crystal; case; theory; remark; result
gaseous LaCl2(OMe2); name: dichloro(dimethyl ether)lanthanum; ωB97M-V//ωB97X-D3(BJ); not checked against measurements; adiabatic IP 4.97 eV
gaseous SiCl(py); name: chloro(pyridine)silicon; ωB97M-V//ωB97X-D3(BJ); not checked against measurements; adiabatic IP 5.77 eV
gaseous c-C4H2F6; name: 1,1,2,2,3,3-hexafluorocyclobutane; B2GP-PLYP-D3(BJ)//ωB97X-D3(BJ); not checked against measurements; adiabatic ionisation potential (AIP) for forming the rearranged cation 10.77 eV
gaseous NHBr2; name: dibromoamine; r2SCAN-D4//ωB97X-D3(BJ); not checked against measurements; "adiabatic IP 8.98 eV; vertical electron affinity 0.84 eV; adiabatic EA (anion relaxes to weakly associated fragments) 2.45 eV; VDE of the anion (dissociated into weakly bound fragments) 3.80 eV"
gaseous Mo(NtBu)Br2; name: dibromo(tert-butylimido)molybdenum; B2GP-PLYP-D3(BJ)//ωB97X-D3(BJ); not checked against measurements; "adiabatic IP 7.54 eV; vertical electron affinity 1.53 eV"
gaseous c-C4H6F2; name: 1,1-difluorocyclobutane; r2SCAN-D4//ωB97X-D3(BJ); -; adiabatic IP 9.79 eV
gaseous ScF3; name: scandium trifluoride; PBE0-D3(BJ)//ωB97X-D3(BJ); -; adiabatic IP 12.82 eV
gaseous SiH2(SiMe3); name: dihydrido(trimethylsilyl)silicon; ωB97M-V//ωB97X-D3(BJ); -; adiabatic IP 6.93 eV
gaseous SiH3CHSiH2CH3; -; ωB97M-V//ωB97X-D3(BJ); not checked against measurements; adiabatic ionisation potential (AIP) for forming the rearranged cation 5.89 eV
gaseous CH2I; name: iodomethyl radical; r2SCAN-D4//ωB97X-D3(BJ); -; adiabatic IP 8.53 eV
gaseous Co(CO)(PF3); name: carbonyl(trifluorophosphine)cobalt; ωB97M-V//ωB97X-D3(BJ); not checked against measurements; adiabatic IP 6.57 eV
gaseous PtMe; name: methylplatinum; PBE0-D3(BJ)//ωB97X-D3(BJ); "not checked against measurements; lacks the spin-orbit correction"; adiabatic IP 8.80 eV
gaseous GaEt; name: ethylgallium; B2GP-PLYP-D3(BJ)//ωB97X-D3(BJ); not checked against measurements; adiabatic IP 7.33 eV
gaseous GeOI2; name: diiodooxogermanium; CCSD(T)//ωB97X-D3(BJ); not checked against measurements; "adiabatic IP 9.66 eV; adiabatic electron affinity (AEA) 2.63 eV"
gaseous CF3NF2; name: pentafluoromethylamine; r2SCAN-D4//ωB97X-D3(BJ); -; adiabatic IP 10.92 eV
gaseous Mo(iPr)F5; name: pentafluoro(isopropyl)molybdenum; ωB97M-V//ωB97X-D3(BJ); "not checked against measurements; DFT may falsely share the charge between the ion's pieces"; adiabatic IP (cation fragments into a weakly bound complex) 7.71 eV